Computed values

CaLaAuGa intermetallic [F-43m, cubic]
functional: WC
density of states within about 0.2 eV of the Fermi level: 0.673 states/eV per atom
mean Fermi velocity: 4.537 10⁵ m/s